crystal, symmetry, system, functional, result
ordered Sn0.125Si0.875, "P-43m, no. 215", -, PET-OMat-S (machine-learned potential), volume 22 Å³/atom
ordered Hf0.5Zr0.25Ti0.25S2, "P2/m, no. 10", -1% biaxial strain in the (001) plane, PBE+D3(BJ), "hole mass (harmonic mean over directions) 0.550 m_e; energy relative to the unstrained cell 2.434 meV/atom; mean in-plane stress, positive in tension -1.765 GPa"
Sc3BePS4, "P-43m, no. 215", -, PBE, elastic constant C44 47.26 GPa
Cr4GaAlC2, P-6m2, -0.5% biaxial strain in the (0001) plane, WC, calculated band gap 0.0 eV